Relaxed structures from a DFT study of these cases:
- an O vacancy with added 2 F near the interface of amorphous HfO2 on amorphous Al2O3
- an O vacancy near the interface of amorphous HfO2 on amorphous Al2O3

They can include metastable forms and reference structures, such as a clean host or a free molecule. Learned potentials proposed many of the starting structures, and made any amorphous part.

A periodic cell (Al52F2Hf40O157, charge +2), relaxed in r2SCAN:
251
Lattice="11 0 0 0 11 0 0 0 23.3476" pbc="T T T"
Al 3.315 7.157 0.024
O 0.758 4.51 0.141
Hf 0.067 6.551 0.221
Hf 4.697 2.298 0.445
Hf 1.201 9.488 0.352
O 9.677 3.084 0.507
O 3.761 5.448 0.542
O 2.43 0.154 0.566
O 7.129 7.261 0.622
Hf 8.182 1.844 0.817
Hf 4.523 9.988 0.97
O 10.092 8.243 1.144
Hf 8.094 8.933 1.085
O 1.762 7.594 1.173
O 4.43 7.822 1.337
O 8.608 10.979 1.485
O 7.498 4.979 1.564
O 0.979 1.916 1.684
Hf 5.378 5.814 1.824
O 6.334 9.825 1.774
O 4.427 1.166 2.029
O 5.086 3.759 1.963
O 10.22 5.676 2.029
Hf 0.079 3.755 2.115
O 0.928 9.805 2.387
O 7.106 1.771 2.676
O 3.488 9.937 2.686
Hf 2.343 0.697 2.765
O 1.68 4.366 2.987
Hf 2.934 8.001 3.071
Hf 10.714 8.229 3.131
O 8.445 9.005 3.166
Hf 8.448 5.262 3.291
Hf 7.393 10.862 3.337
O 3.961 6.288 3.363
O 9.55 3.478 3.502
O 6.616 6.454 3.493
Hf 5.267 2.608 3.656
O 1.253 7.089 3.674
O 3.468 1.791 4.154
O 9.412 6.944 4.206
O 7.097 3.998 4.339
O 1.237 0.827 4.445
O 8.949 0.538 4.507
Hf 2.545 5.176 4.538
O 4.453 4.183 4.594
Hf 7.428 7.946 4.738
O 6.304 9.754 4.679
Hf 8.373 2.504 5.003
O 3.166 8.511 5
O 10.785 9.101 4.953
O 6.424 1.598 5.213
Hf 10.739 0.059 5.44
O 1.864 3.525 5.544
Hf 5.674 5.55 5.516
O 7.7 6.119 5.815
O 5.707 7.593 5.852
O 1.224 6.044 5.997
Hf 4.626 9.302 6
O 4.177 0.288 6.148
Hf 2.637 1.674 6.1
O 9.948 5.049 6.125
Hf 10.407 7.185 6.109
O 10.313 2.075 6.169
O 8.55 8.677 6.216
O 3.762 5.856 6.436
O 1.457 0.004 6.831
O 8.115 3.076 6.901
Hf 0.536 4.082 6.942
O 4.259 2.797 7.068
Hf 5.643 1.295 7.197
O 6.21 4.733 7.254
O 0.79 8.219 7.333
Hf 8.32 5.042 7.442
O 9.929 10.623 7.404
Hf 2.493 6.96 7.497
O 7.706 0.771 7.652
Hf 7.935 9.798 7.682
O 5.866 10.092 7.714
O 1.555 2.429 7.839
O 3.607 8.713 7.826
O 9.444 6.923 7.866
Hf 9.439 1.752 8.053
Hf 0.733 9.996 8.309
O 10.025 3.752 8.421
O 1.228 5.429 8.36
Hf 4.87 4.136 8.672
O 3.878 0.81 8.776
O 5.972 2.472 8.968
F 5.894 5.945 9.312
O 3.489 6.243 9.314
O 0.025 0.765 9.399
Hf 4.306 9.922 9.381
O 8.617 9.252 9.462
Hf 2.188 1.755 9.644
O 3.085 3.688 9.631
O 8.381 5.397 9.552
O 2.13 10.316 9.827
Hf 9.349 7.163 9.868
O 1.511 7.59 9.921
O 8.889 2.09 10.018
O 0.228 8.336 10.01
O 5.951 8.49 9.954
Hf 1.839 5.287 10.184
O 0.772 3.598 10.488
Hf 9.54 3.94 10.518
O 5.844 10.916 10.522
Hf 4.86 7.051 10.68
Hf 5.566 1.895 10.883
O 5.426 4.001 10.921
O 10.619 5.92 10.952
O 3.688 8.708 11.07
Hf 7.336 9.63 11.105
Hf 10.203 0.855 11.316
O 3.675 1.615 11.265
O 8.4 7.803 11.501
Hf 1.648 9.042 11.546
O 1.278 1.406 11.655
O 8.267 0.285 11.807
O 8.214 4.366 12.035
F 3.193 6.037 11.969
Al 6.487 4.671 12.12
O 6.186 6.448 12.083
O 10.971 10.091 12.108
O 10.183 2.717 12.163
Al 0.904 3.148 12.235
O 6.47 2.099 12.696
Al 10.791 6.239 12.743
Al 2.763 1.24 12.759
O 1.17 7.425 12.824
O 0.803 4.801 13.005
Al 7.53 7.291 13.005
O 6.907 9.073 13.005
O 2.168 10.415 13.192
Al 8.122 1.341 13.349
O 2.275 2.909 13.383
O 9.133 6.261 13.518
O 4.265 0.637 13.63
O 9.832 0.729 13.69
Al 2.73 6.646 13.695
O 6.592 4.577 13.9
Al 0.321 10.677 13.903
Al 8.383 4.521 13.998
O 3.551 8.211 13.967
Al 5.628 1.562 14.2
O 8.631 2.793 14.322
Al 3.631 10.022 14.288
O 4.358 5.868 14.398
O 7.019 0.481 14.526
Al 1.561 4.084 14.684
O 6.786 7.27 14.739
Al 6.861 9.72 14.668
O 0.895 1.189 14.87
Al 10.233 2.116 14.917
Al 4.928 7.536 14.993
Al 5.363 4.618 15.139
O 1.948 5.841 15.094
O 10.845 9.615 15.213
O 10.843 3.836 15.265
O 5.2 9.482 15.26
O 5.193 2.81 15.386
O 8.238 9.173 15.624
O 8.432 5.201 15.79
O 3.082 10.804 15.777
Al 8.213 7.303 15.924
O 2.399 3.194 16.005
Al 2.201 1.338 16.057
O 9.988 7.072 16.199
O 9.674 1.208 16.332
Al 10.245 5.178 16.427
Al 9.324 10.41 16.378
Al 0.065 8.443 16.518
O 4.341 7.327 16.647
Al 2.263 6.246 16.845
O 5.848 4.893 16.873
Al 4.341 10.315 17.031
Al 5.508 2.404 17.159
O 1.637 7.914 17.161
O 5.309 0.73 17.3
O 7.251 2.844 17.341
Al 7.643 4.648 17.324
O 0.719 5.487 17.352
O 7.364 7.17 17.495
Al 8.521 1.656 17.566
O 10.356 9.685 17.64
O 8.021 10.974 17.609
O 2.501 1.542 17.758
Al 2.549 3.382 17.802
Al 5.619 7.622 17.812
O 9.581 4.354 17.914
O 3.202 5.176 17.91
O 5.536 9.342 18.02
O 2.961 10.071 18.208
O 4.418 3.165 18.416
Al 4.919 4.981 18.465
Al 2.123 8.656 18.7
Al 6.887 10.246 18.71
O 1.171 3.538 18.952
Al 0.158 5.042 19.036
O 9.127 2.052 19.14
O 7.619 5.119 19.063
O 5.331 6.59 19.18
Al 10.701 10.376 19.245
Al 2.694 0.505 19.269
Al 8.014 6.964 19.281
O 9.74 6.862 19.494
O 7.657 8.852 19.519
O 0.866 0.631 19.559
Al 8.82 3.836 19.587
O 0.685 8.985 19.68
O 3.077 7.919 19.948
O 1.133 6.254 19.953
O 6.714 0.432 20.096
Al 1.008 2.304 20.206
O 2.762 1.995 20.295
O 5.369 4.441 20.273
Al 3.992 3.212 20.398
O 9.457 10.784 20.398
Al 8.274 1.283 20.546
O 10.272 4.233 20.537
Al 0.011 7.55 20.45
O 3.796 10.645 20.543
Al 2.701 6.31 20.78
O 7.858 3.053 20.887
Al 5.727 6.095 20.993
O 7.283 6.97 21.023
O 2.998 4.534 21.128
Al 7.261 8.716 21.231
Al 3.994 8.891 21.151
Al 5.296 0.315 21.264
O 5.085 2.249 21.428
O 5.678 9.38 21.562
Al 6.397 3.494 21.659
O 4.334 6.973 21.729
O 0.482 2.411 21.913
Al 9.561 10.633 22.144
O 0.08 8.086 22.16
O 8.488 1.012 22.325
Al 10.379 3.869 22.339
O 6.378 5.102 22.432
O 1.95 6.348 22.427
O 8.414 9.306 22.442
O 9.455 5.544 22.717
O 3.124 8.969 22.788
Al 2.515 4.561 22.902
O 0.098 10.956 22.902
O 5.165 0.406 23.044
O 2.826 2.796 23.24
Al 1.35 1.54 23.288
O 6.633 2.725 23.319
Al 7.785 5.747 23.302

A periodic cell (Al52F2Hf40O157), relaxed in r2SCAN:
251
Lattice="11 0 0 0 11 0 0 0 23.3476" pbc="T T T"
Al 3.326 7.16 0.026
O 0.758 4.509 0.149
Hf 0.064 6.547 0.266
Hf 1.206 9.496 0.318
Hf 4.7 2.29 0.427
O 2.434 0.166 0.531
O 9.673 3.082 0.503
O 3.772 5.449 0.535
O 7.107 7.247 0.644
Hf 8.176 1.838 0.787
Hf 4.511 9.993 0.981
Hf 8.061 8.94 1.062
O 1.755 7.619 1.185
O 10.032 8.209 1.158
O 4.43 7.83 1.338
O 8.6 10.977 1.463
O 7.492 4.972 1.59
O 0.981 1.923 1.669
Hf 5.385 5.817 1.824
O 6.318 9.826 1.791
O 5.078 3.747 1.94
O 4.413 1.14 2.008
O 10.19 5.617 2.021
Hf 0.064 3.749 2.136
O 0.866 9.898 2.326
O 7.07 1.762 2.602
Hf 2.343 0.717 2.744
O 3.436 9.923 2.685
O 1.661 4.398 2.993
Hf 2.899 7.983 3.086
Hf 10.653 8.395 3.132
O 8.444 9.043 3.155
Hf 8.457 5.267 3.332
O 3.914 6.266 3.308
Hf 7.39 10.892 3.347
O 9.545 3.47 3.532
O 6.594 6.452 3.49
Hf 5.289 2.6 3.629
O 1.151 7.223 3.69
O 3.473 1.822 4.126
O 9.433 6.984 4.16
O 7.084 3.964 4.33
O 1.256 0.859 4.431
O 8.964 0.556 4.475
Hf 2.628 5.1 4.548
O 4.518 4.194 4.571
Hf 7.472 7.936 4.715
O 6.337 9.741 4.689
Hf 8.382 2.504 5.039
O 3.211 8.437 5.019
O 10.765 9.178 4.983
O 6.45 1.548 5.135
Hf 10.762 0.128 5.473
O 1.883 3.496 5.543
Hf 5.757 5.529 5.556
O 7.783 6.034 5.693
O 5.772 7.566 5.855
O 1.362 6.043 5.977
Hf 10.566 7.193 6.045
Hf 4.666 9.281 5.993
O 4.177 0.254 6.057
Hf 2.634 1.628 6.093
O 10.082 5.095 6.095
O 10.281 2.091 6.167
O 8.562 8.622 6.209
O 3.843 5.806 6.386
O 1.418 0.032 6.818
O 8.105 3.187 6.891
O 4.351 2.832 6.971
Hf 0.645 4.151 6.994
Hf 5.649 1.258 7.161
O 0.957 8.203 7.281
Hf 8.436 5.125 7.447
O 9.903 10.628 7.401
O 7.731 0.832 7.485
O 6.29 5.03 7.464
Hf 2.644 6.94 7.482
Hf 7.925 9.844 7.576
O 5.88 10.114 7.66
O 1.585 2.452 7.812
O 9.616 6.942 7.817
O 3.702 8.686 7.833
Hf 9.433 1.805 8.07
Hf 0.645 9.929 8.329
O 10.072 3.825 8.395
O 1.488 5.456 8.366
O 3.848 0.81 8.621
Hf 4.905 4.077 8.597
O 6.001 2.377 8.891
O 4.061 5.998 9.224
O 10.99 0.834 9.357
O 8.398 9.239 9.363
Hf 4.294 9.966 9.376
O 8.358 5.509 9.487
Hf 2.187 1.688 9.596
O 3.195 3.537 9.591
O 2.111 10.355 9.711
Hf 9.433 7.337 9.827
O 0.04 8.652 9.886
O 8.839 2.187 9.973
O 5.769 8.425 10.007
Hf 2.161 5.208 10.216
O 2.275 7.262 10.382
O 5.882 10.956 10.362
O 0.817 3.741 10.492
Hf 9.535 4.066 10.493
O 5.609 3.996 10.743
Hf 5.604 1.905 10.844
Hf 4.468 7.219 10.893
O 10.513 6.009 10.951
Hf 7.248 9.603 11.063
O 3.707 1.53 11.202
O 3.678 9.103 11.205
Hf 10.173 0.89 11.293
Hf 1.541 8.996 11.339
O 8.361 7.843 11.463
O 1.278 1.45 11.583
O 8.236 0.271 11.753
F 3.44 5.542 11.868
O 8.188 4.437 11.999
O 6.073 6.496 12.044
O 10.171 2.781 12.074
Al 6.448 4.75 12.067
O 10.951 10.145 12.079
Al 0.89 3.201 12.203
Al 2.743 1.215 12.703
O 6.458 2.063 12.677
Al 10.691 6.239 12.705
O 0.964 7.509 12.819
Al 7.462 7.309 12.949
O 0.727 4.83 13.038
O 6.841 9.083 12.985
O 2.12 10.429 13.202
Al 8.112 1.33 13.323
O 2.251 2.909 13.346
O 9.047 6.293 13.513
O 4.258 0.628 13.577
O 9.851 0.824 13.593
O 3.668 8.143 13.811
O 6.56 4.521 13.854
Al 0.288 10.696 13.864
Al 8.343 4.535 13.964
Al 2.182 7.211 14.067
Al 5.631 1.503 14.176
Al 3.618 10.025 14.246
O 8.62 2.812 14.283
O 7.028 0.438 14.504
Al 1.586 4.146 14.642
O 4.358 5.683 14.56
O 6.747 7.27 14.708
Al 6.798 9.664 14.674
O 0.87 1.201 14.877
Al 10.23 2.145 14.897
Al 4.881 7.315 14.933
F 1.573 8.457 15.134
Al 5.393 4.488 15.173
O 1.889 5.889 15.174
O 10.579 9.749 15.174
O 10.857 3.844 15.274
O 5.136 9.524 15.279
O 5.246 2.679 15.453
O 8.134 9.148 15.697
O 8.424 5.203 15.781
O 3.118 10.879 15.755
Al 8.22 7.291 15.887
Al 2.197 1.379 16.021
O 2.411 3.23 15.982
O 10.024 7.091 16.143
O 9.638 1.23 16.292
Al 10.26 5.191 16.414
Al 0.16 8.494 16.381
Al 9.299 10.398 16.362
O 4.258 7.317 16.617
O 5.857 4.846 16.906
Al 2.261 6.25 16.938
Al 4.331 10.272 16.992
Al 5.541 2.322 17.235
Al 7.647 4.678 17.344
O 7.263 2.838 17.405
O 0.723 5.419 17.383
O 1.53 7.815 17.399
O 5.37 0.634 17.503
O 7.347 7.105 17.464
Al 8.56 1.669 17.572
O 10.416 9.701 17.6
O 8.042 10.995 17.632
O 2.505 1.561 17.734
Al 2.523 3.395 17.789
Al 5.584 7.568 17.754
O 9.554 4.382 17.92
O 3.198 5.15 17.979
O 5.485 9.272 17.986
O 2.926 10.063 18.183
O 4.427 3.129 18.442
Al 4.928 4.944 18.48
Al 6.766 10.32 18.617
Al 2.081 8.683 18.776
O 1.158 3.52 18.975
Al 0.15 5.024 19.053
O 7.604 5.133 19.097
Al 2.689 0.507 19.233
O 9.173 2.058 19.151
O 5.31 6.574 19.159
Al 10.683 10.37 19.215
Al 7.983 7.005 19.257
O 7.588 8.902 19.448
O 0.857 0.627 19.53
O 9.697 6.924 19.524
Al 8.8 3.841 19.588
O 0.664 9.027 19.778
O 1.087 6.242 20.008
O 3.049 7.92 19.991
O 6.693 0.436 20.099
Al 0.995 2.275 20.203
O 2.75 1.974 20.3
O 5.346 4.441 20.293
Al 3.966 3.206 20.398
O 9.445 10.777 20.382
Al 8.266 1.269 20.516
Al 10.982 7.562 20.479
O 3.789 10.636 20.524
O 10.24 4.246 20.551
O 7.818 3.027 20.848
Al 2.678 6.304 20.792
Al 5.735 6.11 20.977
O 7.256 7.026 20.994
O 2.976 4.528 21.137
Al 7.248 8.772 21.163
Al 3.997 8.888 21.156
Al 5.283 0.314 21.258
O 5.058 2.252 21.441
Al 6.382 3.502 21.641
O 5.666 9.393 21.57
O 4.34 6.97 21.734
O 0.478 2.418 21.909
Al 9.557 10.63 22.123
O 0.081 8.088 22.204
O 8.491 1.015 22.301
Al 10.382 3.881 22.344
O 6.416 5.114 22.408
O 8.394 9.313 22.421
O 1.953 6.353 22.452
O 9.457 5.557 22.731
O 3.13 8.973 22.791
Al 2.513 4.566 22.911
O 0.094 10.961 22.877
O 5.175 0.399 23.042
O 2.826 2.802 23.243
Al 1.351 1.55 23.275
O 6.63 2.737 23.296
Al 7.792 5.737 23.334

A periodic cell (Al52F2Hf40O157), relaxed in r2SCAN:
251
Lattice="11 0 0 0 11 0 0 0 23.3476" pbc="T T T"
Al 3.324 7.161 0.019
O 0.762 4.511 0.134
Hf 0.069 6.552 0.248
Hf 1.217 9.5 0.339
Hf 4.703 2.289 0.441
O 2.438 0.166 0.53
O 9.677 3.079 0.498
O 3.771 5.448 0.524
O 7.144 7.261 0.614
Hf 8.18 1.838 0.809
Hf 4.536 9.986 0.972
Hf 8.088 8.942 1.094
O 1.774 7.609 1.157
O 10.078 8.229 1.156
O 4.447 7.827 1.319
O 8.622 10.982 1.47
O 7.496 4.973 1.58
O 0.986 1.921 1.67
Hf 5.377 5.804 1.829
O 6.338 9.829 1.79
O 5.081 3.746 1.947
O 4.423 1.149 2.013
O 10.199 5.638 2.009
Hf 0.066 3.752 2.128
O 0.903 9.86 2.349
O 7.081 1.759 2.623
O 3.458 9.933 2.653
Hf 2.344 0.71 2.762
O 1.669 4.389 2.963
Hf 2.928 7.996 3.074
Hf 10.689 8.33 3.152
O 8.456 9.035 3.17
Hf 8.449 5.267 3.324
O 3.931 6.272 3.306
Hf 7.405 10.889 3.374
O 9.55 3.479 3.525
O 6.604 6.46 3.478
Hf 5.28 2.596 3.656
O 1.211 7.165 3.66
O 3.477 1.798 4.143
O 9.43 6.964 4.178
O 7.092 3.982 4.334
O 1.244 0.846 4.433
O 8.965 0.558 4.51
Hf 2.578 5.139 4.541
O 4.484 4.187 4.572
Hf 7.444 7.942 4.732
O 6.326 9.756 4.692
O 3.199 8.537 4.973
O 10.789 9.152 4.976
Hf 8.377 2.512 5.05
O 6.448 1.571 5.165
Hf 10.779 0.104 5.498
O 1.873 3.503 5.529
Hf 5.7 5.541 5.543
O 7.728 6.083 5.748
O 5.745 7.595 5.861
O 1.257 6.025 5.966
Hf 4.643 9.303 6.024
O 4.19 0.286 6.109
Hf 2.655 1.662 6.135
O 9.978 5.077 6.121
Hf 10.468 7.199 6.099
O 10.296 2.104 6.185
O 8.565 8.663 6.193
O 3.764 5.923 6.269
O 1.423 0.033 6.85
O 8.089 3.143 6.914
Hf 0.555 4.091 6.942
O 4.316 2.833 7.042
Hf 5.627 1.314 7.231
O 0.882 8.2 7.306
O 6.216 4.885 7.361
O 9.902 10.628 7.422
Hf 8.366 5.095 7.467
Hf 2.554 6.926 7.475
O 7.707 0.819 7.576
Hf 7.906 9.837 7.609
O 5.861 10.115 7.691
O 1.576 2.459 7.83
O 9.507 6.968 7.844
O 3.652 8.674 7.843
Hf 9.429 1.774 8.093
O 1.26 5.457 8.345
O 10.05 3.763 8.406
Hf 0.654 9.93 8.38
O 3.858 0.824 8.675
Hf 4.944 4.177 8.801
O 6 2.432 9.012
O 3.732 5.968 9.062
O 0.001 0.805 9.388
O 8.423 9.256 9.396
Hf 4.276 9.959 9.404
O 8.467 5.45 9.511
Hf 2.195 1.708 9.617
O 3.129 3.584 9.658
F 5.991 5.872 9.656
O 2.131 10.332 9.762
Hf 9.456 7.322 9.861
O 5.798 8.471 9.947
O 0.032 8.655 9.935
O 8.863 2.147 10.014
Hf 1.97 5.263 10.138
O 2.212 7.269 10.33
O 5.864 10.934 10.421
O 0.74 3.692 10.516
Hf 9.551 4.014 10.512
Hf 4.599 7.118 10.675
Hf 5.587 1.871 10.926
O 5.379 3.926 11.002
O 10.597 6.017 10.995
Hf 7.256 9.603 11.071
O 3.691 1.483 11.234
O 3.725 8.979 11.211
Hf 10.194 0.833 11.313
Hf 1.589 8.922 11.403
O 8.324 7.799 11.459
O 1.274 1.429 11.609
O 8.249 0.253 11.784
O 8.16 4.425 12.003
Al 6.429 4.79 12.078
F 3.246 5.847 12.135
O 6.011 6.538 12.119
O 10.965 10.098 12.129
O 10.157 2.699 12.156
Al 0.875 3.158 12.221
Al 2.743 1.199 12.73
O 6.484 2.038 12.73
Al 10.775 6.257 12.768
O 1.151 7.425 12.918
Al 7.452 7.315 12.972
O 6.876 9.093 13.011
O 0.711 4.771 13.072
O 2.138 10.432 13.207
Al 8.116 1.311 13.347
O 2.254 2.893 13.363
O 9.081 6.29 13.531
O 4.256 0.635 13.645
O 9.811 0.712 13.706
Al 2.694 6.64 13.723
Al 8.344 4.526 13.948
O 6.556 4.595 13.866
Al 0.33 10.653 13.879
O 3.54 8.193 14.008
Al 5.631 1.529 14.221
O 8.62 2.802 14.304
Al 3.591 10.013 14.263
O 4.332 5.857 14.5
O 7.028 0.461 14.568
Al 1.533 4.062 14.675
O 6.755 7.287 14.747
Al 6.847 9.697 14.682
O 0.873 1.187 14.877
Al 10.217 2.106 14.908
Al 4.904 7.523 15.021
Al 5.362 4.603 15.141
O 1.92 5.814 15.116
O 10.83 9.621 15.223
O 10.838 3.8 15.322
O 5.184 9.489 15.293
O 5.213 2.795 15.401
O 8.236 9.155 15.632
O 8.414 5.192 15.786
O 3.07 10.794 15.777
Al 8.21 7.276 15.892
Al 2.192 1.327 16.041
O 2.405 3.183 15.996
O 9.985 7.054 16.198
O 9.665 1.204 16.332
Al 10.238 5.159 16.424
Al 9.331 10.402 16.355
Al 0.053 8.432 16.508
O 4.326 7.347 16.687
Al 2.245 6.23 16.846
O 5.846 4.881 16.884
Al 4.351 10.288 17
Al 5.507 2.39 17.168
O 1.623 7.902 17.159
O 5.294 0.719 17.32
Al 7.637 4.646 17.326
O 7.247 2.836 17.369
O 0.703 5.481 17.371
O 7.37 7.157 17.49
Al 8.523 1.647 17.566
O 10.347 9.673 17.64
O 8.022 10.968 17.608
O 2.485 1.534 17.75
Al 2.536 3.371 17.791
Al 5.629 7.619 17.818
O 9.567 4.347 17.918
O 3.19 5.166 17.916
O 5.542 9.336 18.034
O 2.968 10.057 18.2
O 4.409 3.158 18.42
Al 4.908 4.977 18.461
Al 2.125 8.646 18.688
Al 6.893 10.241 18.705
O 1.162 3.529 18.954
Al 0.149 5.038 19.044
O 9.145 2.04 19.139
O 7.618 5.118 19.07
O 5.331 6.581 19.181
Al 10.7 10.361 19.239
Al 2.7 0.494 19.251
Al 8.023 6.96 19.271
O 9.748 6.853 19.498
O 7.676 8.852 19.512
O 0.869 0.613 19.557
Al 8.815 3.827 19.58
O 0.688 8.973 19.678
O 3.075 7.912 19.943
O 1.132 6.243 19.964
O 6.72 0.425 20.091
Al 1.008 2.286 20.199
O 2.761 1.983 20.287
O 5.365 4.435 20.274
Al 3.987 3.205 20.39
O 9.461 10.773 20.397
Al 8.279 1.274 20.537
O 10.259 4.231 20.539
Al 0.017 7.542 20.46
O 3.801 10.64 20.533
Al 2.706 6.305 20.78
O 7.843 3.037 20.862
Al 5.739 6.09 20.986
O 7.287 6.973 21.006
O 2.995 4.527 21.122
Al 4.001 8.885 21.139
Al 7.271 8.713 21.223
Al 5.301 0.309 21.256
O 5.082 2.24 21.416
O 5.685 9.373 21.54
Al 6.394 3.49 21.649
O 4.342 6.968 21.718
O 0.487 2.413 21.905
Al 9.559 10.628 22.145
O 0.077 8.082 22.166
O 8.491 1.011 22.313
Al 10.386 3.876 22.342
O 6.403 5.1 22.419
O 1.956 6.35 22.425
O 8.41 9.307 22.443
O 9.461 5.547 22.716
O 3.136 8.97 22.772
Al 2.518 4.564 22.899
O 0.1 10.955 22.885
O 5.186 0.396 23.034
O 2.835 2.8 23.23
Al 1.359 1.549 23.279
O 6.633 2.723 23.3
Al 7.797 5.735 23.324
